- Ag$_{6}$Ge$_{4}$Si$_{6}$P$_{12}$S (I$\bar{4}$3m), temperature: 900, bands: hse06, carriers: holes, doping: 19: strained cells' stresses (r2SCAN) longitudinal elastic stiffness given to AMSET 109 GPa
- Zn$_{13}$Sb$_{10}$ (C2), temperature: 600, bands: hse06, carriers: holes, doping: 19: strained cells' stresses (r2SCAN) longitudinal elastic stiffness given to AMSET 99 GPa
- Sn$_{2}$InAuZn$_{2}$Te$_{8}$ (P$\bar{4}$), temperature: 600, bands: hse06, carriers: electrons, doping: 19: strained cells' stresses (r2SCAN+rVV10) longitudinal elastic stiffness given to AMSET 53 GPa
- TeSe$_{2}$ (P2/c), temperature: 300, bands: hse06, carriers: holes, doping: 19: strained cells' stresses (r2SCAN) longitudinal elastic stiffness given to AMSET 19 GPa
- 2H-MoTe$_{2}$: strained cells' stresses (r2SCAN+rVV10) longitudinal elastic stiffness given to AMSET 79 GPa
- SnIn$_{2}$Se$_{4}$ (P$\bar{3}$m1), temperature: 600, bands: hse06, carriers: holes, doping: 19: strained cells' stresses (r2SCAN) longitudinal elastic stiffness given to AMSET 39 GPa
- ZnSiAsP (I2$_{1}$2$_{1}$2$_{1}$): strained cells' stresses (r2SCAN) longitudinal elastic stiffness given to AMSET 157 GPa
- ZnAg$_{2}$GeTe$_{4}$ (I$\bar{4}$), temperature: 600, bands: hse06, carriers: electrons, doping: 19: strained cells' stresses (r2SCAN+rVV10) longitudinal elastic stiffness given to AMSET 71 GPa
- hexagonal GeSb$_{2}$Te$_{4}$ (R$\bar{3}$m), temperature: 600, bands: hse06, carriers: holes, doping: 19: strained cells' stresses (r2SCAN+rVV10) longitudinal elastic stiffness given to AMSET 64 GPa
- NaSrHgBi (P42/mmc): strained cells' stresses (r2SCAN+rVV10) longitudinal elastic stiffness given to AMSET 60 GPa
- TlCuHfS3 (Cmcm), temperature: 900, bands: hse06, carriers: electrons, doping: 19: strained cells' stresses (r2SCAN) longitudinal elastic stiffness given to AMSET 87 GPa
- Pb$_{3}$Te$_{2}$Se (P$\bar{3}$m1), temperature: 900, bands: hse06, carriers: electrons, doping: 19: strained cells' stresses (r2SCAN+rVV10) longitudinal elastic stiffness given to AMSET 85 GPa
- 2H-TaLiSe$_{2}$ (P6$_{3}$/mmc), temperature: 300, bands: hse06, carriers: holes, doping: 19: strained cells' stresses (r2SCAN) longitudinal elastic stiffness given to AMSET 139 GPa
- PbIn$_{3}$Ni$_{4}$TiZr$_{3}$Li$_{3}$ (R3m), temperature: 300, bands: hse06, carriers: electrons, doping: 19: strained cells' stresses (r2SCAN) longitudinal elastic stiffness given to AMSET 207 GPa
- Mg$_{3}$BN$_{3}$ (P4/mmm): strained cells' stresses (r2SCAN) longitudinal elastic stiffness given to AMSET 204 GPa
- SnHgSr$_{2}$ (Fm$\bar{3}$m), temperature: 600, bands: hse06, carriers: holes, doping: 19: strained cells' stresses (r2SCAN) longitudinal elastic stiffness given to AMSET 67 GPa
- Al$_{2}$GaAgSb$_{2}$Te$_{2}$ (P$\bar{4}$m2), temperature: 900, bands: hse06, carriers: electrons, doping: 19: strained cells' stresses (r2SCAN+rVV10) longitudinal elastic stiffness given to AMSET 83 GPa
- ordered InSe$_{0.75}$S$_{0.25}$ (P6$_{3}$mc): strained cells' stresses (r2SCAN+rVV10) longitudinal elastic stiffness given to AMSET 50 GPa
- ordered In$_{0.5}$Ga$_{0.5}$Te$_{0.5}$Se$_{0.5}$ (R3m), temperature: 300, bands: hse06, carriers: electrons, doping: 19: strained cells' stresses (r2SCAN+rVV10) longitudinal elastic stiffness given to AMSET 49 GPa
- ordered Sn$_{0.5}$Ge$_{0.5}$Se (Cm), temperature: 900, bands: hse06, carriers: holes, doping: 19: strained cells' stresses (r2SCAN) longitudinal elastic stiffness given to AMSET 57 GPa
- BiLiCs$_{2}$ (P6$_{3}$/mmc), temperature: 600, bands: hse06, carriers: holes, doping: 19: strained cells' stresses (r2SCAN+rVV10) longitudinal elastic stiffness given to AMSET 20 GPa
- SnZn$_{2}$Sb$_{2}$I$_{2}$ (P$\bar{4}$m2), temperature: 600, bands: hse06, carriers: electrons, doping: 19: strained cells' stresses (r2SCAN+rVV10) longitudinal elastic stiffness given to AMSET 43 GPa
- Mg$_{7}$Si$_{2}$Bi$_{2}$ (R$\bar{3}$m), temperature: 900, bands: hse06, carriers: holes, doping: 19: strained cells' stresses (r2SCAN) longitudinal elastic stiffness given to AMSET 91 GPa
- Sb2Te3 (Pnma), temperature: 600, bands: hse06, carriers: electrons, doping: 19: strained cells' stresses (r2SCAN+rVV10) longitudinal elastic stiffness given to AMSET 40 GPa
- Li6SrBi2Te (R3m), temperature: 600, bands: hse06, carriers: electrons, doping: 19: strained cells' stresses (r2SCAN+rVV10) longitudinal elastic stiffness given to AMSET 60 GPa
- Tl2CuCdScTe4 (Cm): strained cells' stresses (r2SCAN) longitudinal elastic stiffness given to AMSET 49 GPa
- ordered Cd$_{0.5}$Zn$_{0.5}$GeAs$_{2}$ (I$\bar{4}$): strained cells' stresses (r2SCAN) longitudinal elastic stiffness given to AMSET 114 GPa
- Ba$_{2}$SiSb$_{2}$As$_{2}$ (Fdd2), temperature: 300, bands: hse06, carriers: electrons, doping: 19: strained cells' stresses (r2SCAN) longitudinal elastic stiffness given to AMSET 63 GPa
- ordered Mg$_{0.25}$Cd$_{0.75}$Sb (Pc), temperature: 600, bands: hse06, carriers: holes, doping: 19: strained cells' stresses (r2SCAN+rVV10) longitudinal elastic stiffness given to AMSET 76 GPa
- B$_{2}$O$_{3}$ (Cmcm): strained cells' stresses (r2SCAN) longitudinal elastic stiffness given to AMSET 107 GPa
- AlInAuAgTe$_{4}$ (I$\bar{4}$), temperature: 300, bands: hse06, carriers: electrons, doping: 19: strained cells' stresses (r2SCAN+rVV10) longitudinal elastic stiffness given to AMSET 73 GPa
- CaSb$_{2}$Te$_{4}$ (R$\bar{3}$m): strained cells' stresses (r2SCAN+rVV10) longitudinal elastic stiffness given to AMSET 59 GPa